DFT results

tetragonal Ge1 Sb1 Zr1 (P4/nmm); DFT (PBEsol); volume per atom 20.6 Å³/atom
monoclinic O5 Os2 (C2/m); DFT (PBEsol); volume per atom 12.9 Å³/atom